single Cl2 molecule interacting with a perfect freestanding hexagonal SiO2 bilayer, in its well within the opening by HSE06-D3(BJ) on r2SCAN+rVV10 geometries => calculated gap between the filled and empty levels at Γ (in a periodic sheet of 84 atoms) 4.79 eV